Computed values

Task: estimate the PBEsol result for ZnSeF (No. 5) (under biaxial strain of +0.8% in the (001) plane).
Answer: lowest zone-centre optic mode frequency (negative when imaginary) 45.92 cm^-1

Q: What does PBEsol give for Y2PdAg (No. 123) (under biaxial strain of -1% in the (110) plane) (remark: doubtful)?
A: The DOS within ~0.2 eV of EF is 0.780 states/eV per atom and the Fermi velocity averaged over the Fermi surface is 4.665 10⁵ m/s.